DFT results

Task: estimate the HSE06 ΔSCF result for a Ge atom (bonded to 1 N at 1.92 Å and 3 Ge at 2.49 to 2.57 Å; bonded to the added N; 1.8 Å into the Ge from the interface) at a Ge dangling bond (backed by three Ge) with N in place of the Ge (charge -2; 1.2 Å into the Ge from the interface) in a stack of Al2O3/Ge(001) interface (remark: atoms' shifts narrowly missed their lab check; one small model of the interface).
Answer: Ge 2p BE shift (zero at the mean line inside defect-free Ge) -0.52 eV

Task: estimate the r2SCAN ΔSCF result for the In(Ge)-In(Ge) associate in diamond-cubic germanium (at the measured lattice, charge 0, atom: Ge with 3 Ge at 2.43 to 2.46 Å and 1 In at 2.54 Å, 2.5 Å from the defect) (remark: such values missed their lab check; one k-point can split like atoms by about 0.3 eV).
Answer: Ge 2p core-level shift (CLS) referenced to the ideal bulk crystal -0.35 eV, Ge 2p BE shift due to initial-state effects, relative to the perfect lattice -0.28 eV and screening contribution to the Ge 2p binding-energy shift with respect to the pristine crystal -0.07 eV